First-principles data

GaMgRh2 in No. 225 was studied in r2SCAN, where its intrinsic resistivity at 300 K equals 3.5 μΩ cm.
Cs2W2O7 (cesium ditungstate) in No. 164 was studied in r2SCAN, where its static dielectric constant κ equals 5.1.
Within r2SCAN+rVV10, Cl2HfSe2 in No. 12 (remark: without LO-TO splitting) is found to have a highest Γ-point phonon frequency of 314 cm⁻¹.
Within r2SCAN+rVV10, anti-PbCl2-type cesium selenide is found to have a ρ of 4.46 g/cm^3, a decomposition energy ΔEd (compound minus competing phases) of -177 meV atom⁻¹ and a cohesive energy Ec of 2.74 eV atom⁻¹. Measurements on Cs2Se (phase not stated) find a density of 4.39 g/cm³ (pycnometric) and a cohesive energy of 2.85 eV per atom (heats of formation).
Within r2SCAN+rVV10, Br3GeLi in No. 161 is found to have a cell volume per atom of 27.6 Å³/atom.
NiSiTa in No. 62 was studied in r2SCAN, where its net spin moment equals 0.00 μ_B/atom.
InO6SbSn in No. 8 was studied in HSE06, where its computed lowest direct bandgap equals 2.71 eV, its ρ equals 6.44 g/cm^3 and its decomposition energy ΔEd (compound minus competing phases) equals 95 meV atom⁻¹.
AsHf2S2 in No. 166 was studied in rev-vdW-DF2, where its ρ equals 7.78 g/cm^3 and its DOS at EF equals 0.34 per eV per atom.